oxygen vacancy in amorphous In–Zn–O (In:Zn = 1:2) (26 potential electron traps sampled, Fermi level at the conduction band bottom) was studied in DD-PBE0 (remark: a learned potential made the glass; not checked against measurements), where its percentage of sites whose stable charge state is +2 equals 42 %.